Calculations on a surface Ru atom (bonded to 9 Ru, and to F of the adsorbate; 1.2 Å below the adsorbate-free surface's top heavy atom; one of 2 alike) beside reacted F2 (split into 2 × F (on Ru)) on Ru(0001) slab with an ordered (2×2) overlayer of O adatoms in threefold hcp positions (¼ monolayer) (surface concentration Γ = 0.99 nm⁻²) with r2SCAN on r2SCAN+rVV10 geometries (remark: other products may be lower) yield a net Bader charge of the ruthenium atom in the ground state of 0.33 e and a Bader charge on core-ionised Ru, counting the hole's positive charge of 0.00 e.